Calculated properties

With PBEsol+SOC, we obtain for cubic NaIO$_{3}$ (Pm$\bar{3}$m) a theoretical band-gap energy of 0.00 eV.
With GGA-PBEsol, we obtain for orthorhombic V$_{5}$Ge (vanadium germanide) (Cmmm) (+1.5% biaxial strain parallel to (100), zero out-of-plane strain) a theoretical band-gap energy of 0.00 eV.
Calculations on monoclinic Bi$_{4}$SnTe$_{4}$ (bismuth tin telluride) (C2/m) with DFT-LDA yield a theoretical band-gap energy of 0.00 eV.
With PBEsol+DMFT, we obtain for monoclinic Mg$_{2}$CrTaN$_{4}$ (magnesium chromium tantalum nitride) (P2/m) ([100] axis strained uniaxially by +1.5%) a theoretical band-gap energy of 0.88 eV.